DFT results

Q: What does rev-vdW-DF2//r2SCAN+rVV10 give for C2F4 adsorbed on α-cristobalite SiO2(101) with 4.9 single silanols per nm² (coverage 0.61 per nm², intact) (remark: the same calculation in r2SCAN+rVV10 missed its lab check; at best metastable, as a reacted form is lower in r2SCAN+rVV10)?
A: The adsorption energy (negative if bound) is -0.25 eV.